triclinic Ca₂V₂O₇ (100) deposited on α-CdP₂ (010) by r2SCAN+rVV10 with HSE06 band edges -> ΔEv (film relative to the substrate) -3.68 eV, ΔEc (film relative to the substrate) -1.29 eV